Calculated properties

| Crystal | Space group | Method | Theoretical band gap [eV] |
|---|---|---|---|
| Au2SnTe2S | Cmc21 | r²SCAN+rVV10 | 0.00 |
| Al2SiTe | I-42d, No. 122 | HSE06+D3 | 1.51 |